{"formula": "Bi5O8SSb", "sg": "P1", "xc": "optPBE-vdW", "formation energy [eV/atom]": -1.28}
{"formula": "mercuric cyanamide", "sg": "P21/c", "xc": "HSE06+BSE", "binding energy of the lowest direct exciton [eV]": 0.537, "refractive index at 589 nm with excitons": 2.342}
{"formula": "BaGe3Pd", "sg": "I4mm", "xc": "DFT-r2SCAN", "density of states within about 0.2 eV of the Fermi level [states/eV per atom]": 0.384}
{"formula": "ScCuSn", "sg": "P63mc", "xc": "HISS", "calculated band gap [eV]": 0.00}
{"formula": "CdYZn4", "sg": "P6/mmm", "xc": "MS2", "density of states within about 0.2 eV of the Fermi level [states/eV per atom]": 0.442}
{"formula": "CsAsO3", "sg": "Pmmn", "xc": "HLE16", "mean electronic relative permittivity": 2.376, "long-wavelength refractive index (mean over directions)": 1.541}
{"formula": "PdPtSeTe3", "sg": "Cm", "xc": "rev-vdW-DF2", "volume [Å³/atom]": 24.6}
{"formula": "NaHfZrN3", "sg": "C2/m", "xc": "SOGGA", "remark": "doubtful", "hole mass (harmonic mean over directions) [m_e]": 0.463}